Simulation summary

crystal, symmetry, case, method, volume [Å^3/atom]
Al2TiBi3O9, P4/mmm, -, DFT (PBEsol), 11.2
Mo5Ge3, I4/mcm, (001) in-plane biaxial strain of -0.8%, DFT (r2SCAN), 14.9
Sn6Ge2SSe5Te2, Pm, -, DFT (r2SCAN), 28.5
Ga6SbAs5, P3m1, (11-20) in-plane biaxial strain of +3%, GFN1-xTB (tight binding), 25.9